- SrSF [C2/m, No. 12]: r2SCAN elastic tensor component C44 30.4 GPa, elastic tensor component C55 30.1 GPa, elastic tensor component C66 36.8 GPa, elastic tensor component C15 -0.8 GPa, elastic tensor component C25 -3.2 GPa, elastic tensor component C35 14.0 GPa
- Mn2Co3Ga [Cmmm, No. 65]: r2SCAN elastic tensor component C11 309 GPa, elastic tensor component C12 44.8 GPa, elastic tensor component C13 128 GPa, elastic tensor component C22 325 GPa, elastic tensor component C23 127 GPa, elastic tensor component C33 252 GPa
- BaSiP2 [C2/c, No. 15]: r2SCAN+rVV10 elastic tensor component C46 0.6 GPa
- C6H15NO2 [P-1]: r2SCAN+rVV10 elastic tensor component C11 22.6 GPa, elastic tensor component C12 8.6 GPa, elastic tensor component C13 12.8 GPa, elastic tensor component C22 15.0 GPa, elastic tensor component C23 8.3 GPa, elastic tensor component C33 18.3 GPa